Calculated properties

Calculations on GeIrMg(001) (Pnma, No. 62) with DFT-r2SCAN yield a work function of 3.81 eV.
With r2SCAN+rVV10, we obtain for C₂ScTa (R3̄m, No. 166) a density of 8.92 g/cm³, an energy above competing phases of -37 meV/atom, a cohesive energy of 7.85 eV/atom and a states at Fermi level of 0.12 per eV per atom.
Calculations on monoclinic copper germanium sulfide with r2SCAN+rVV10 yield a density of 4.54 g/cm³, an energy above competing phases of 8 meV/atom and a cohesive energy of 4.00 eV/atom. When it is measured, the density is 4.36 g/cm³.
With an optimally tuned hybrid with spin-orbit coupling, we obtain for RbSb2Se4 (P-1) a calculated band gap of 1.76 eV.
With r2SCAN+U+rVV10, we obtain for VOBr (vanadium(III) oxybromide) (Pmmn, No. 59) a net moment of 0.00 μB per atom.
With r2SCAN+rVV10, we obtain for GdISe (Pmmn, No. 59) an energy of formation of -1.91 eV per atom.
With DFT-r2SCAN, we obtain for Pt₃Sc₂Sr (Pnma, No. 62) (slab: large) (remark: −3.24 eV on another face) an adsorption energy of OH less that of OOH by r2SCAN of -4.076 eV.
With DFT-r2SCAN, we obtain for HfV47N24 (Cm) a density of 6.43 g/cm³, an energy above competing phases of 15 meV/atom, a cohesive energy of 5.82 eV/atom and a states at Fermi level of 0.50 per eV per atom.
Calculations on the point defect Sᵢ in O₆Si₂Sn (C2/c, No. 15) with r2SCAN, against HSE06's band edges yield a defect's donor level, below the conduction-band bottom of 2.76 eV, a defect's acceptor level, above the valence-band top of 4.26 eV and a defect's deepest level, from the nearer band edge of 2.49 eV.
With rev-vdW-DF2, we obtain for 2H-NbS2 (P63/mmc) a calculated band gap of 0.00 eV. Experiment gives NbS2 (P63/mmc) a band gap of 0 eV (2H, a metal, no gap).
Calculations on HfZr (P-6m2) with DFT-r2SCAN yield an energy of formation of -0.01 eV per atom.
With DFT-r2SCAN, we obtain for N₈Sc₅Zr₃ (R3̄m, No. 166) a bulk modulus of 231 GPa.
With the study of a defect (r2SCAN, against HSE06's band edges), we obtain for interstitial O in wurtzite ZnS (P63mc) a defect's formation energy in mid-gap, under the growth that favours it of 2.07 eV and an interstitial's formation energy in mid-gap, from its element of 0.21 eV.
With r2SCAN+rVV10, we obtain for In₃S₆Sc (R3, No. 146) a net moment of 0.00 μB per atom.
With HSE06+D3, we obtain for InS (indium monosulfide) (P6₃/mmc, No. 194) a net moment of 0.00 μB per atom.
Calculations on HfScSi₂ (Amm2, No. 38) with r2SCAN, from the Fermi surface yield a mean plasma frequency of 3.52 eV.
With DFT-r2SCAN, we obtain for NNb₁₀Si₆ (P3̄1m, No. 162) a net moment of 0.00 μB per atom.
With DFT-r2SCAN, we obtain for Ti5NbC4 (C2/m) (remark: the magnetic order is undecided) a net moment of 0.06 μB per atom.
With DFT-r2SCAN, we obtain for In₄Li₅ (P3̄m1, No. 164) a bulk modulus of 36 GPa.
Calculations on interstitial N in MnFeSi2 (P21) with DFT-r2SCAN yield a binding energy of one added N atom of -1.76 eV, a volume that one added N atom takes up of 9.5 Å³ and a change of the cell's net moment with one N atom added of -1.5 μB.
With G0W0 from r2SCAN, we obtain for CdSiN2 (Pna21) a calculated excess of the least direct gap over the band gap by G0W0, before the exciton of 0.55 eV.
With DFT-r2SCAN, we obtain for Ga₅MnV (Cmmm, No. 65) a net moment of 0.42 μB per atom.
With RPA on RPBE's orbitals, for r2SCAN's lowest face, we obtain for Sb₂ScZr₃ (P4mm, No. 99) a surface energy by the RPA of 1.29 J/m².
Calculations on As₂CuGa₃Se₂ (P4̄m2, No. 115) with DFT-r2SCAN yield a volume of 22.3 Å³ per atom.